DFT results

Task: estimate the r2SCAN on HSE06 geometries result for the Y–Y complex (YAl–YAl) in sapphire (aluminum oxide) (charge -1, spin 1/2, about C1 symmetry, nucleus: Al with 6 O at 1.81 to 1.99 Å, 4.73 Å from the atom with the most spin).
Answer: quadrupole coupling constant CQ(²⁷Al) -4.81 MHz and spin density integrated over the atom's Voronoi cell 0.009 electrons

Task: estimate the r2SCAN on HSE06 geometries result for the Zn–Ca complex (ZnAl–CaAl) in 2H-aluminum nitride (charge +1, spin 3/2, about Cs symmetry, nucleus: Al with 4 N at 1.86 to 1.90 Å, 1.9 Å from the atom with the most spin, mean of 2 alike, the higher in isotropic coupling's size of 2 such) (remark: a state with opposed spins is lower; the ground state is unsure).
Answer: quadrupole coupling constant CQ(²⁷Al) 5.36 MHz and spin density integrated over the atom's Voronoi cell -0.006 electrons